Computed values

HfZrO4 (Pc), La on Hf's site next to La on Zr's site, an ordered alloy; HSE06 hybrid DFT (remark: shallow levels aren't counted); min. stable charge state: -2 e
NbOF3 (Cmcm), Mo on Nb's site; r²SCAN+rVV10 with HSE06 band edges (remark: further charges may be stable); number of unpaired electrons (q = +1): 0.00; number of unpaired electrons (q = 0): 1
monoclinic HfO2 (P21/c), S on O's site next to Si on Hf's site; PBE0 (remark: S_O–Si_Hf(+4) has rearranged away from the named sites; a level of S_O–Si_Hf may be missing); Eb for (S_O-Si_Hf)•••• formed from S_O•••• + Si_Hf× (> 0 is attractive): 3.63 eV
Na₃BP₂ (No. 14), carbon incorporated on the phosphorus sublattice, site 4e at 0.45 0.06 0.73, in the growth that favours it most; r²SCAN with HSE06 band edges (remark: further charges may be stable); formation energy with the Fermi level at midgap: 1.97 eV